compound  symmetry  case  theory  remark  result
Al2AgTb  Cmcm  interstitial H  r2SCAN  4f moments left out  interstitial hydrogen binding energy 0.02 eV; relaxation volume of one H interstitial 2.5 Å3; difference in total cell magnetic moment (with minus without one interstitial H atom) 0.00 Bohr magnetons
AlCo6Ge  P4/mmm  interstitial H  PBEsol  -  interstitial hydrogen binding energy 0.42 eV; relaxation volume of one H interstitial -1.5 Å3; difference in total cell magnetic moment (with minus without one interstitial H atom) -4.61 Bohr magnetons
AlFe3Si2  P4/mmm  interstitial H  r2SCAN  -  interstitial hydrogen binding energy -0.44 eV; relaxation volume of one H interstitial 2.4 Å3; difference in total cell magnetic moment (with minus without one interstitial H atom) 0.00 Bohr magnetons
Hf2Al4C5  R-3m  interstitial H  r2SCAN  -  interstitial hydrogen binding energy 0.15 eV; relaxation volume of one H interstitial 1.3 Å3; difference in total cell magnetic moment (with minus without one interstitial H atom) 0.00 Bohr magnetons
GaZr4C2  Cmcm  interstitial H  PBEsol  -  interstitial hydrogen binding energy 1.13 eV; relaxation volume of one H interstitial 1.6 Å3; difference in total cell magnetic moment (with minus without one interstitial H atom) 0.00 Bohr magnetons
Hf3GaC  Cmcm  interstitial H  r2SCAN  -  interstitial hydrogen binding energy 0.86 eV; relaxation volume of one H interstitial 0.6 Å3; difference in total cell magnetic moment (with minus without one interstitial H atom) 0.00 Bohr magnetons
full-Heusler SnMnCo2  -  interstitial H  r2SCAN  -  interstitial hydrogen binding energy -0.37 eV; relaxation volume of one H interstitial 3.9 Å3; difference in total cell magnetic moment (with minus without one interstitial H atom) 0.35 Bohr magnetons; net magnetic moment reduction caused by one added H atom -0.35 Bohr magnetons
Sc5TiN6  C2/m  interstitial H  r2SCAN  -  interstitial hydrogen binding energy -1.61 eV; relaxation volume of one H interstitial 4.0 Å3; difference in total cell magnetic moment (with minus without one interstitial H atom) 0.00 Bohr magnetons